DFT results

ωB97M-V//ωB97X-D3(BJ) run on gas-phase dissociation Cu(acac)(N2) → Cu(acac) + N2, acac: acetylacetonato (remark: not checked against measurements) finished: BDE at 0 K = 0.64 eV
r2SCAN-D4//ωB97X-D3(BJ) run on reaction WCl3Br(g) → WCl3(g) + Br(g) (remark: not checked against measurements) finished: BDE at 0 K = 3.43 eV
PBE0-D3(BJ)//ωB97X-D3(BJ) run on reaction MoOCl(OH)(g) → MoO(OH)(g) + Cl(g) (remark: not checked against measurements) finished: BDE at 0 K = 4.29 eV
CCSD(T)//ωB97X-D3(BJ) run on reaction GaF2(NH2)(g) → GaF2(g) + NH2(g) (remark: not checked against measurements) finished: BDE at 0 K = 3.81 eV
ωB97M-V//ωB97X-D3(BJ) run on gas-phase dissociation As(tBu)Cl2 → AsCl2 + tBu (remark: not checked against measurements) finished: BDE at 0 K = 2.47 eV
PBE0-D3(BJ)//ωB97X-D3(BJ) run on gas-phase dissociation 1,4-C6H4F2 → C6H3F2 (SMILES Fc1[c]cc(F)cc1) + H, parent molecule: 1,4-difluorobenzene (remark: not checked against measurements) finished: BDE at 0 K = 4.78 eV
PBE0-D3(BJ)//ωB97X-D3(BJ) run on reaction WF(NH2)(g) → WF(g) + NH2(g) (remark: not checked against measurements; a ground state's spin is unsure) finished: BDE at 0 K = 4.17 eV
ωB97M-V//ωB97X-D3(BJ) run on reaction TiHCl(g) → TiH(g) + Cl(g) (remark: not checked against measurements) finished: BDE at 0 K = 4.91 eV
CCSD(T)//ωB97X-D3(BJ) run on reaction WO2(OH)(g) → WO(OH)(g) + O(g) (remark: not checked against measurements) finished: BDE at 0 K = 7.21 eV
B2GP-PLYP-D3(BJ)//ωB97X-D3(BJ) run on gas-phase fragmentation of La(OH) into atomic lanthanum and OH (remark: not checked against measurements; spin-contaminated; an atom's spin-orbit lowering may be too small) finished: BDE at 0 K = 5.40 eV
PBE0-D3(BJ)//ωB97X-D3(BJ) run on reaction HNC(g) → CN(g) + H(g), parent molecule: hydrogen isocyanide (remark: not checked against measurements) finished: BDE at 0 K = 4.84 eV
ωB97M-V//ωB97X-D3(BJ) run on gas-phase dissociation ZnMe(hmds) → Zn(hmds) + CH3, hmds: bis(trimethylsilyl)amido (remark: not checked against measurements) finished: BDE at 0 K = 3.31 eV